At the PET-OMat-S (machine-learned potential) level, Cs1 Rh1 S2 (space group R-3m) shows an elastic modulus C44 of 29.02 GPa, a polycrystalline Poisson's ratio ν (Hill average) of 0.276, a polycrystalline longitudinal sound velocity of 4.319 km s⁻¹, a S-wave velocity of the polycrystalline material of 2.404 km s⁻¹ and a Θ_D (elastic) of 281.1 K.
According to MACE-MPA-0 (machine-learned potential), Al2 Mn1 O6 Sn1 (space group R3) has an elastic modulus C44 of 71.22 GPa, a polycrystalline Poisson's ratio ν (Hill average) of 0.302, a polycrystalline longitudinal sound velocity of 7.568 km s⁻¹, a S-wave velocity of the polycrystalline material of 4.031 km s⁻¹ and a Θ_D (elastic) of 612.6 K.
According to PET-OMat-S (machine-learned potential), W3Ag2Ni (space group P4/mmm) has an elastic modulus C44 of 101.5 GPa, a polycrystalline Poisson's ratio ν (Hill average) of 0.389, a polycrystalline longitudinal sound velocity of 4.198 km s⁻¹, a S-wave velocity of the polycrystalline material of 1.787 km s⁻¹ and a Θ_D (elastic) of 241.4 K.
According to SevenNet-l3i5 (machine-learned potential), Cd1 Ga2 Sc2 (space group P4/mbm) has an elastic modulus C44 of 34.41 GPa, a polycrystalline Poisson's ratio ν (Hill average) of 0.350, a polycrystalline longitudinal sound velocity of 4.495 km s⁻¹, a S-wave velocity of the polycrystalline material of 2.158 km s⁻¹ and a Θ_D (elastic) of 265.7 K.
At the PET-OMat-S (machine-learned potential) level, Co6 Fe1 Ge1 (space group P-6m2) shows an elastic modulus C44 of 71.56 GPa, a polycrystalline Poisson's ratio ν (Hill average) of 0.212, a polycrystalline longitudinal sound velocity of 5.080 km s⁻¹, a S-wave velocity of the polycrystalline material of 3.071 km s⁻¹ and a Θ_D (elastic) of 454.2 K.
According to MACE-MPA-0 (machine-learned potential), Ag1 Te2 Ti1 (space group Cm) has an elastic modulus C44 of 14.23 GPa, a highest Gamma-point phonon wavenumber of the calculated cell of 214.0 cm-1, a polycrystalline Poisson's ratio ν (Hill average) of 0.360, a polycrystalline longitudinal sound velocity of 3.248 km s⁻¹, a S-wave velocity of the polycrystalline material of 1.520 km s⁻¹ and a Θ_D (elastic) of 170.6 K.
According to LDA, Hg3 Te4 Zn1 (space group R3m) has an elastic modulus C44 of 15.08 GPa, a polycrystalline Poisson's ratio ν (Hill average) of 0.362, a polycrystalline longitudinal sound velocity of 3.165 km s⁻¹, a S-wave velocity of the polycrystalline material of 1.472 km s⁻¹ and a Θ_D (elastic) of 155.2 K.
At the PET-OMat-S (machine-learned potential) level, Fe3 Ni12 Pd1 (space group P4/mmm) shows an elastic modulus C44 of 125.0 GPa, a polycrystalline Poisson's ratio ν (Hill average) of 0.283, a polycrystalline longitudinal sound velocity of 5.762 km s⁻¹, a S-wave velocity of the polycrystalline material of 3.169 km s⁻¹ and a Θ_D (elastic) of 469.3 K.
At the r²SCAN level, Ga1 Li1 Ni1 Rh1 (space group F-43m) shows an elastic modulus C44 of 89.93 GPa, a polycrystalline Poisson's ratio ν (Hill average) of 0.301, a polycrystalline longitudinal sound velocity of 5.540 km s⁻¹, a S-wave velocity of the polycrystalline material of 2.956 km s⁻¹ and a Θ_D (elastic) of 428.4 K.
According to vdW-DF-cx, In2ZrCl6 (space group P-31m) has an elastic modulus C44 of 4.66 GPa.
According to EAM (force field), Co3 Cu1 (space group P63/mmc) has an elastic modulus C44 of 59.51 GPa, a polycrystalline Poisson's ratio ν (Hill average) of 0.332, a polycrystalline longitudinal sound velocity of 5.419 km s⁻¹, a S-wave velocity of the polycrystalline material of 2.718 km s⁻¹ and a Θ_D (elastic) of 404.7 K.
At the PET-MAD-S 1.6 (machine-learned potential) level, Ge1 Si1 Sn2 (space group R3m) shows an elastic modulus C44 of 23.28 GPa, a polycrystalline Poisson's ratio ν (Hill average) of 0.290, a Vickers hardness H_V from an empirical formula of 3.877 GPa, a polycrystalline longitudinal sound velocity of 4.184 km s⁻¹, a S-wave velocity of the polycrystalline material of 2.275 km s⁻¹ and a Θ_D (elastic) of 248.0 K.